HSE06 gives the Cs_Ba defect in BaRhIrSn₂ [I4̄m2] (1 in 5) a substitution energy of 2.25 eV.